Calculated properties

At the LAK on r2SCAN geometries level, a Zn atom (bonded to 5 O; to 4 O without the defect; 3.66 Å from the defect) at an O vacancy holding one H (charge +1; as H on metal; the missing O was bonded to 3 In and 1 Zn; nearest metals Zn at 1.6 Å, In at 2.1 Å, In at 2.6 Å, Zn at 3.0 Å and In at 3.0 Å) in amorphous In-Ga-Zn oxide (In:Ga:Zn = 5:1:3) (remark: such values missed their lab check; a learned potential made the glass) shows a quadrupole coupling C_Q of ⁶⁷Zn of 35.6 MHz.
At the LAK on r2SCAN geometries level, a Zn atom (bonded to 4 O; to 5 O without the defect; 2.02 Å from the defect) at an O vacancy (charge +2; the missing O was bonded to 1 Ga and 3 Zn; nearest metals Ga at 1.8 Å, Zn at 2.0 Å, Zn at 2.2 Å, Zn at 2.7 Å and In at 3.6 Å) in In-Ga-Zn oxide (amorphous, 2:1:2 metal atomic ratio) (remark: such values missed their lab check; a learned potential made the glass) shows a quadrupole coupling C_Q of ⁶⁷Zn of 12.2 MHz.
According to HSE06 on r2SCAN geometries, a Zn atom (bonded to 4 O; to 5 O without the defect; 2.41 Å from the defect) at an O vacancy (charge 0; the missing O was bonded to 2 In and 2 Zn; nearest metals In at 1.6 Å, In at 1.9 Å, Zn at 2.4 Å, Zn at 3.1 Å and Ga at 3.6 Å) in InGaZnO4 in a low-density amorphous state at 5.53 g/cm³ (remark: such values missed their lab check; a learned potential made the glass) has a quadrupole coupling C_Q of ⁶⁷Zn of -17.1 MHz.
According to LAK on r2SCAN geometries, a Zn atom (bonded to 4 O; 1.99 Å from the defect) at an O vacancy (charge 0; the missing O was bonded to 1 In, 1 Ga and 2 Zn; nearest metals Ga at 1.7 Å, In at 1.9 Å, Zn at 2.0 Å, Zn at 2.6 Å and Ga at 2.8 Å) in In-Ga-Zn oxide (amorphous, 2:1:3 metal atomic ratio) (remark: such values missed their lab check; a learned potential made the glass; it may ionize in a larger cell) has a quadrupole coupling C_Q of ⁶⁷Zn of 28.9 MHz.
At the r2SCAN meta-GGA level, a Zn atom (bonded to 4 O; 2.53 Å from the defect) at an O vacancy holding two H (charge +2; as one H on metal and a hydroxyl; the missing O was bonded to 1 In and 3 Zn; nearest metals Zn at 1.9 Å, Zn at 2.0 Å, Zn at 2.4 Å, In at 2.6 Å and Ga at 3.1 Å) in In-Ga-Zn oxide (amorphous, 1:1:4 metal atomic ratio) (remark: such values missed their lab check; a learned potential made the glass) shows a quadrupole coupling C_Q of ⁶⁷Zn of -30.9 MHz and a field-gradient asymmetry η of 0.39.
At the LAK on r2SCAN geometries level, a Zn atom (bonded to 4 O; 2.35 Å from the defect) at interstitial H (charge -1; as a hydroxyl; nearest metals Zn at 2.3 Å, Zn at 2.5 Å, Zn at 2.7 Å, In at 2.7 Å and In at 2.8 Å) in amorphous In-Ga-Zn oxide (In:Ga:Zn = 4:2:3) (remark: such values missed their lab check; a learned potential made the glass; it may ionize in a larger cell; metals trap two of the electrons, and in HSE06 such forms are almost never as stable as charge +1) shows a quadrupole coupling C_Q of ⁶⁷Zn of 11.9 MHz.
According to r2SCAN meta-GGA, a Zn atom (bonded to 5 O at 2.01 to 2.34 Å) in In-Ga-Zn oxide (amorphous, 2:1:1 metal atomic ratio) (quenched structure 4, no defects) (remark: such values missed their lab check; a learned potential made the glass) has a quadrupole coupling C_Q of ⁶⁷Zn of 4.9 MHz and a field-gradient asymmetry η of 0.40.
At the LAK on r2SCAN geometries level, a Zn atom (bonded to 5 O; 2.87 Å from the defect) at interstitial H (charge +1; as a hydroxyl; nearest metals Zn at 2.3 Å, Ga at 2.4 Å, Ga at 2.7 Å, Zn at 2.9 Å and Zn at 3.1 Å) in amorphous In-Ga-Zn oxide (In:Ga:Zn = 1:1:2) (remark: such values missed their lab check; a learned potential made the glass; includes a lasting rearrangement of the glass) shows a quadrupole coupling C_Q of ⁶⁷Zn of 33.2 MHz.
According to r2SCAN meta-GGA, a Zn atom (bonded to 4 O; 3.56 Å from the defect) at an O vacancy holding one H (charge +1; as H on metal; the missing O was bonded to 1 In, 1 Ga and 2 Zn; nearest metals Zn at 1.9 Å, In at 2.0 Å, Ga at 2.9 Å, Zn at 3.5 Å and Zn at 3.6 Å) in In-Ga-Zn oxide (amorphous, 5:1:6 metal atomic ratio) (remark: such values missed their lab check; a learned potential made the glass; includes a lasting rearrangement of the glass) has a quadrupole coupling C_Q of ⁶⁷Zn of 33.9 MHz and a field-gradient asymmetry η of 0.22.
According to LAK on r2SCAN geometries, a Zn atom (bonded to 4 O; 3.33 Å from the defect) at an O vacancy holding one H (charge -1; as H on metal; the missing O was bonded to 1 Ga and 3 Zn; nearest metals Zn at 1.5 Å, Zn at 1.6 Å, Zn at 1.8 Å, Zn at 2.0 Å and Zn at 3.3 Å) in amorphous Ga-Zn-O with Ga:Zn = 1:2 (remark: such values missed their lab check; a learned potential made the glass; metals trap two of the electrons, and in HSE06 such forms are almost never as stable as charge +1) has a quadrupole coupling C_Q of ⁶⁷Zn of 12.5 MHz.
According to HSE06 on r2SCAN geometries, a Zn atom (with a share of the trapped electrons; neighbours O at 2.00, 2.00 and 2.04 Å; nearest metal Zn at 2.56 Å; 1.87 Å from the defect) at an O vacancy (charge 0; the missing O was bonded to 4 Zn; nearest metals Zn at 1.7 Å, Zn at 1.9 Å, Zn at 2.1 Å, Zn at 2.8 Å and Zn at 2.9 Å) in amorphous In-Zn-O with In:Zn = 1:5 (remark: such values missed their lab check; a learned potential made the glass; it may ionize in a larger cell) has a quadrupole coupling C_Q of ⁶⁷Zn of 17.9 MHz and a field-gradient asymmetry η of 0.31.
At the r2SCAN with semicore states level, a Zn atom (bonded to 4 O at 1.92 to 2.02 Å) in In-Ga-Zn oxide (amorphous, 3:1:2 metal atomic ratio) (quenched structure 2, no defects) (remark: such values missed their lab check; a learned potential made the glass) shows a quadrupole coupling C_Q of ⁶⁷Zn of 11.0 MHz.
According to LAK on r2SCAN geometries, a Zn atom (bonded to 4 O; 2.52 Å from the defect) at interstitial H (charge +1; as a hydroxyl; nearest metals Zn at 2.4 Å, Zn at 2.5 Å, Zn at 2.5 Å, Zn at 2.6 Å and Zn at 2.6 Å) in amorphous Ga-Zn oxide (Ga:Zn = 1:5) (remark: such values missed their lab check; a learned potential made the glass; the sign means little, as η is near 1) has a quadrupole coupling C_Q of ⁶⁷Zn of -25.4 MHz.
At the r2SCAN with semicore states level, a Zn atom (bonded to 3 O at 1.89 to 1.94 Å) in amorphous In-Zn-O with In:Zn = 1:3 (quenched structure 2, no defects) (remark: such values missed their lab check; a learned potential made the glass) shows a quadrupole coupling C_Q of ⁶⁷Zn of 47.1 MHz.
According to HSE06 on r2SCAN geometries, a Zn atom (bonded to 5 O; 2.94 Å from the defect) at an O vacancy holding two H (charge 0; as two H on metals; the missing O was bonded to 2 In and 2 Zn; nearest metals Zn at 1.9 Å, In at 2.1 Å, In at 2.2 Å, Zn at 3.0 Å and Zn at 3.3 Å) in amorphous In-Zn oxide (In:Zn = 1:2) (remark: such values missed their lab check; a learned potential made the glass) has a quadrupole coupling C_Q of ⁶⁷Zn of -17.9 MHz.
At the r2SCAN meta-GGA level, a Zn atom (bonded to 5 O; 2.75 Å from the defect) at interstitial H (charge -1; as a hydroxyl; nearest metals Ga at 2.4 Å, Zn at 2.5 Å, Zn at 2.6 Å, Zn at 2.7 Å and Ga at 2.9 Å) in amorphous In-Ga-Zn oxide (In:Ga:Zn = 1:3:6) (remark: such values missed their lab check; a learned potential made the glass; metals trap two of the electrons, and in HSE06 such forms are almost never as stable as charge +1; includes a lasting rearrangement of the glass) shows a quadrupole coupling C_Q of ⁶⁷Zn of 10.1 MHz and a field-gradient asymmetry η of 0.63.
At the r2SCAN meta-GGA level, a Zn atom (bonded to 4 O; 2.44 Å from the defect) at interstitial H (charge +1; as a hydroxyl; nearest metals Ga at 2.3 Å, Zn at 2.4 Å, Ga at 3.3 Å, Zn at 3.3 Å and Zn at 3.4 Å) in In-Ga-Zn oxide (amorphous, 1:3:2 metal atomic ratio) (remark: such values missed their lab check; a learned potential made the glass) shows a quadrupole coupling C_Q of ⁶⁷Zn of 26.8 MHz and a field-gradient asymmetry η of 0.50.
At the r2SCAN meta-GGA level, a Zn atom (bonded to 5 O at 1.98 to 2.17 Å) in amorphous In-Zn-O with In:Zn = 5:1 (quenched structure 2, no defects) (remark: such values missed their lab check; a learned potential made the glass) shows a quadrupole coupling C_Q of ⁶⁷Zn of -9.8 MHz and a field-gradient asymmetry η of 0.73.
According to HSE06 on r2SCAN geometries, a Zn atom (bonded to 4 O; 3.37 Å from the defect) at an O vacancy holding one H (charge +1; as H on metal; the missing O was bonded to 3 Ga; nearest metals Ga at 1.7 Å, Ga at 2.7 Å, Zn at 3.2 Å, Ga at 3.3 Å and Zn at 3.5 Å) in In-Ga-Zn oxide (amorphous, 1:2:1 metal atomic ratio) (remark: such values missed their lab check; a learned potential made the glass) has a quadrupole coupling C_Q of ⁶⁷Zn of -28.0 MHz.